Computed values

Calculations on neutral O_i in F6GaNiTl (No. 149) (supercell size: 27 atoms) with r2SCAN yield a M_tot per cell of 6 μ_B and a largest local magnetic moment (spin contribution) of 1.755 μ_B.

Calculations on vanadium at the Si position (site 1 of 2) in two-layer pseudowollastonite (CaO3Si) (1 out of 6) with TM yield a M_tot per cell of 0.999 μ_B and a largest local magnetic moment (spin contribution) of 0.917 μ_B.

Calculations on C substituting for N (site 1 of 4) in Ba2TaN3 (C2/c) (1 in 12) with r²SCAN+D3(BJ)-ATM yield a M_tot per cell of 1 μ_B and a largest local magnetic moment (spin contribution) of 0.375 μ_B.

Calculations on Cu_Mn (5-fold site) in Mn4N3 (No. 139) (1 out of 20) with HSE06 yield a M_tot per cell of 2.804 μ_B and a largest local magnetic moment (spin contribution) of 3.757 μ_B.

With HSE06, we obtain for Pb substituting for In in InAl5As3Sb3 (P3m1) (1 in 4) (remark: doubtful) a M_tot per cell of 0.000 μ_B and a largest local magnetic moment (spin contribution) of 0.000 μ_B.

Calculations on Al_Zn (next to 4 Ir and 4 Zn) in IrTaZn2 (No. 216) (1 out of 16) with HSEsol (remark: doubtful) yield a M_tot per cell of 0.250 μ_B and a largest local magnetic moment (spin contribution) of 0.028 μ_B.

With r2SCAN, we obtain for In substituting for Ge (3-fold site) in ZrGe2N4 (R3m) (1 in 8) a M_tot per cell of 0.993 μ_B and a largest local magnetic moment (spin contribution) of 0.088 μ_B.

Calculations on Si_N in N2SeZr2 (No. 194) (1 out of 16) with PBEsol (remark: doubtful) yield a M_tot per cell of 0.221 μ_B and a largest local magnetic moment (spin contribution) of 0.036 μ_B.